First-principles data

compound & method & remark & SD over sites of the lowest one-hop vacancy diffusion barrier, charge state +2 [eV] \\
\hline
oxygen vacancy (V_O) in low-density amorphous InGaZnO$_{4}$ (ρ = 5.53 g/cm³) & r2SCAN & a learned potential made the glass; not checked against measurements & 0.32 \\